Simulation summary

GGA-PBEsol run on Pt3Te3SeS2 (space group R3) finished: average DOS within approximately ±0.4 eV of the Fermi level = 0.290 states/eV per atom, alloy formation enthalpy from the R3 parent compounds Pt3Se4S2 and Pt3Te4S2 = -4.355 meV per atom